Computed values

| Compound | Case | Method | Remark | -1/-2 trap level above the valence band edge of 4H-SiC [eV] | -2/-3 trap level above the valence band edge of 4H-SiC [eV] |
|---|---|---|---|---|---|
| a Si vacancy near the interface of nitrided SiO2 on the polar faces of 4H-SiC | 6.4 Å into the 4H-SiC from interface 2, the C face, (000-1), of 4H-SiC against nitrided SiO2, at a site bonded to 4 C | r2SCAN | one site in one model; the same calculation in HSE06 missed its lab check | 1.96 | 2.35 |